Simulation summary

r2SCAN+rVV10 gives the reaction C2H4(g) → C2H4* (addition to dangling bonds; one C atom bonds to each site) at two neighbouring atoms of a step's edge (bare Si and bare Si) on otherwise H-passivated 4H-SiC(000-1) surface with bilayer-high steps (2.62 nm² slab cell) a length of the shorter of the two newly formed C–Si bonds in the product of 1.93 Å and a larger of the two new carbon–silicon bond lengths in the product structure of 1.93 Å.